| formula | system | functional | distance from the Ni atom to its nearest neighbour, C (charge -2) [Å] | displacement of the Ni atom from the lattice site (charge -2) [Å] |
|---|---|---|---|---|
| 3C-SiC | nickel incorporated on the silicon sublattice (Ni(Si)) | DD-RSH-CAM | 2.03 | 0.04 |